{"compound": "Ac2Sn2O7", "space_group": "Fd-3m", "method": "r²SCAN + spin-orbit coupling", "valence spin splitting [meV]": 0.00, "valence spin splitting coefficient α [eV Å]": 0.00, "conduction spin splitting [meV]": 0.00, "conduction spin splitting coefficient α [eV Å]": 0.00}
{"compound": "silver ditungstate (Ag₂W₂O₇)", "space_group": "No. 12", "method": "r²SCAN + spin-orbit coupling", "valence spin splitting [meV]": 0.00, "valence spin splitting coefficient α [eV Å]": 0.00, "conduction spin splitting [meV]": 0.00, "conduction spin splitting coefficient α [eV Å]": 0.00}